[DFT (r2SCAN)] cubic Bi1 F6 Tl1 (Fm-3m), +2.4% uniaxial strain along [001]: cell volume per atom = 22.0 A^3/atom
[r²SCAN+D3(BJ)] trigonal Hf1 S2 Sn1 Te2 (P-3m1): cell volume per atom = 26.3 A^3/atom
[SevenNet-0 (machine-learned potential)] orthorhombic Na1 O6 Rb1 Ta2 (Amm2): cell volume per atom = 13.1 A^3/atom
[hybrid DFT (HSE06)] tetragonal Ag1 Al2 Se4 (P-42m), on the lattice of AgAl2Te4: calculated bandgap energy = 0.00 eV
[SevenNet-0 (machine-learned potential)] monoclinic ordered In0.625Ga0.375As (C2/m): minimum optical phonon frequency ω_min at the Γ point (imaginary modes negative) = 39.47 cm^-1
[HISS] hexagonal As1 C2 Mn4 Ni1 (P-6m2): net magnetization = 1.54 Bohr magnetons per atom
[DFT (r2SCAN)] rhombohedral Al7 As2 P1 Sb4 (R3m): lattice parameter a = 4.197 Å, c lattice constant = 72.18 Å, density = 3.876 g/cm³, ⟨d_NN⟩ = 2.525 Å
[PET-OMat-S (machine-learned potential)] stannite Ag2ZnSnS4: E_form = -0.39 eV/atom
[rVV10] CClF3 (Cmc21), at 6 GPa: cell volume per atom = 12.1 A^3/atom
[PET-OMat-S (machine-learned potential)] hexagonal Bi1 C2 Ga1 Sc4 (P-6m2), on the lattice of Sc4GaC2Sb: second-order elastic constant C44 = 52.52 GPa, polycrystalline Poisson's ratio ν (Hill average) = 0.234, speed of sound (longitudinal, polycrystalline) = 5.638 km/s, transverse elastic wave velocity in the polycrystal = 3.321 km/s, elastic Debye temperature θ_D = 419.8 K
[hybrid DFT (HSE06)] monoclinic Be3 Pb3 S2 Se4 (Cm), +1.5% uniaxial strain along [010], other dimensions held: calculated bandgap energy = 1.70 eV
[PBEsol+DMFT] CaRh3Ge2 (P6/mmm): largest long-lived d-shell local moment in the paramagnetic state = 0.000 μ_B, maximum instantaneous local moment of a d shell = 1.129 μ_B, quasiparticle mass enhancement = 1.076